Calculated properties

According to PBEsol, Fe2PtPd [Pmmm] has a near-Fermi-level density of states (DOS, window half-width ≈ 0.2 eV) of 0.635 states/eV per atom, a mean Fermi velocity ⟨vF⟩ of 4.479 10⁵ m/s, a near-EF spin polarization of -47.03 % and a maximum spin magnetic moment on a single atom of 2.939 μB.